Simulation summary

* Sc5Mg2Pt2Ag (space group P4/mbm): DFT (r2SCAN) reflectance (450 nm) 49 %, reflectance (550 nm) 52 %, reflectance (633 nm) 52 %, reflectance (650 nm) 53 %
* La3ZnN (space group P4/mbm): r2SCAN+rVV10 reflectance (450 nm) 52 %, reflectance (550 nm) 53 %, reflectance (633 nm) 57 %, reflectance (650 nm) 57 %
* LaRhAsN (space group P4/nmm): DFT (r2SCAN) reflectance (450 nm) 35 %, reflectance (550 nm) 33 %, reflectance (633 nm) 31 %, reflectance (650 nm) 32 %
* TiMoGa6 (space group P4/mmm): DFT (r2SCAN) reflectance (450 nm) 53 %, reflectance (550 nm) 54 %, reflectance (633 nm) 52 %, reflectance (650 nm) 52 %
* LaRu2Zn2B (space group P4/mmm): DFT (r2SCAN) reflectance (450 nm) 47 %, reflectance (550 nm) 48 %, reflectance (633 nm) 47 %, reflectance (650 nm) 47 %
* LaS (lanthanum monosulphide) (space group P6_3/mmc): r2SCAN+rVV10 reflectance (450 nm) 15 %, reflectance (550 nm) 29 %, reflectance (633 nm) 47 %, reflectance (650 nm) 49 %
* Sc2Pd5Pt (space group Pbam): DFT (r2SCAN) reflectance (450 nm) 69 %, reflectance (550 nm) 60 %, reflectance (633 nm) 54 %, reflectance (650 nm) 52 %
* BaAgAuZn2 (space group Imm2): DFT (r2SCAN) reflectance (450 nm) 64 %, reflectance (550 nm) 62 %, reflectance (633 nm) 71 %, reflectance (650 nm) 72 %
* ScPd8 (space group I4/mmm): DFT (r2SCAN) reflectance (450 nm) 51 %, reflectance (550 nm) 57 %, reflectance (633 nm) 62 %, reflectance (650 nm) 63 %
* HfCuSi2 (space group P4/nmm): DFT (r2SCAN) reflectance (450 nm) 50 %, reflectance (550 nm) 51 %, reflectance (633 nm) 55 %, reflectance (650 nm) 56 %
* Sr2Pd5Au12 (space group R-3m): DFT (r2SCAN) reflectance (450 nm) 50 %, reflectance (550 nm) 53 %, reflectance (633 nm) 55 %, reflectance (650 nm) 56 %
* NbRuIrPt (space group Pmmm): DFT (r2SCAN) reflectance (450 nm) 65 %, reflectance (550 nm) 64 %, reflectance (633 nm) 64 %, reflectance (650 nm) 64 %